Simulation summary

DFT (r2SCAN) run on Ag4Cu [C2/c], (001) surface, 4.6 Å film finished: surface energy per unit area = 1.0 J m-2
DFT (r2SCAN) run on La5AgIn4 [P4/mmm], (101) facet, film thickness 10.9 Å finished: surface energy per unit area = 1.1 J m-2
rev-vdW-DF2 run on TiIrPdCu [F-43m], (110) surface, 6.4 Å film (remark: doubtful: it includes the strain energy of another functional's geometry) finished: surface energy per unit area = 2.1 J m-2
DFT (r2SCAN) run on Pb4CdS5 [I4/m], (001) surface, 8.8 Å film finished: surface energy per unit area = 0.3 J m-2
PET-OMat-S (machine-learned potential) run on Zr4Co [Ibam], (010) facet, film thickness 12.6 Å finished: surface energy per unit area = 1.3 J m-2
DFT (r2SCAN) run on IrRh3 [Pm-3m], (111) surface, 4.4 Å film finished: surface energy per unit area = 2.3 J m-2
DFT (PBEsol) run on TiV6Mn2 [C2/m], (100) facet, film thickness 4.4 Å (remark: doubtful) finished: surface energy per unit area = 3.3 J m-2
PET-OMat-S (machine-learned potential) run on potassium chromium disulfide [P-3m1], (11-20) facet, film thickness 3.6 Å finished: surface energy per unit area = 0.3 J m-2
DFT (r2SCAN) run on KSrSb [P6_3/mmc], (10-10) facet, film thickness 15.0 Å finished: surface energy per unit area = 0.9 J m-2
DFT (PBEsol) run on Sc3MnC3 [Cmcm], (001) facet, film thickness 7.0 Å finished: surface energy per unit area = 1.5 J m-2
SevenNet-0 (machine-learned potential) run on MgHgSe2 [I-42d], (110) facet, film thickness 8.5 Å finished: surface energy per unit area = 0.3 J m-2
DFT (r2SCAN) run on CuAl2-type Ta2Ni [I4/mcm], (100) facet, film thickness 9.2 Å finished: surface energy per unit area = 3.0 J m-2